Calculated properties

| crystal | system | theory | remark | result |
|---|---|---|---|---|
| monoclinic HfO2(001) between Ti3AlC(001) electrodes | O atom (bonded to 1 Al at 1.90 Å and 2 Hf at 2.00 to 2.12 Å; 2.7 Å from the defect's centre; 1.9 Å into the monoclinic HfO2(001) from the electrode's outer plane) at a Ti vacancy (in the electrode's outer plane) in a stack | LAK ΔSCF on r2SCAN geometries | atoms' shifts narrowly missed their lab check; one small model of the interface; atoms move off their sites; the stack's own moments are left out; the oxide's binding energies are probably too high | Fermi-level-referenced O 1s binding energy (calibrated with one measured line) 531.24 eV |
| bare (010)-oriented β-Ga2O3 surface | surface O atom (bonded to 4 Ga; 1.6 Å below the adsorbate-free surface's top heavy atom) beside intact adsorbed MoF6, coverage 0.73 × 10¹⁴ cm⁻² | r2SCAN ΔSCF on r2SCAN+rVV10 geometries | its lab check passed, but had no case like this; the surface is metastable, as it has a lower form; partly dissociated, with a bond stretched by over 18%; at best metastable, as a reacted form is lower; a bond of the surface opens | O 1s BE (vs. E_vac of the adsorbate-free surface, one-point calibration to experiment) 536.76 eV; O 1s binding energy shift relative to the substrate peak 0.42 eV; ΔBE_initial(O 1s) vs. substrate peak 0.66 eV; final-state contribution to the O 1s core-level shift relative to the substrate peak -0.24 eV |